{"compound": "VTi5C5", "space_group": "C2/m", "method": "r2SCAN", "ρ [g/cm^3]": 4.92, "energy above the lowest-energy combination of other phases [meV per atom]": 75, "atomisation energy per atom [eV/atom]": 6.87, "total density of states (TDOS) at E_F [per eV per atom]": 0.37}